Computed values

We ran r2SCAN on Mg(Zn) in hexagonal ZnZr4N3 in #194 (1 in 6) and found that its energy of substitution is 0.56 eV.
When Pt(Cu) in tetragonal CuNiWTi in #99 (1 in 8) is calculated with LDA, the DOS within ~0.4 eV of EF is 0.930 states/eV per atom and the highest spin magnetic moment among all atomic sites is 0.000 μB.
When monoclinic Hg2Ag4SiGeS2Te6 in #8 is calculated with HSE06, the atomic volume is 30.0 Å³ per atom.
When V(W)^× in monoclinic WNb2S5Se in #8 (36-atom cell, from the pure elements) is calculated with MACE-MPA-0 (machine-learned potential) (remark: doubtful: it includes the strain energy of another functional's geometry), the formation enthalpy is 4.52 eV.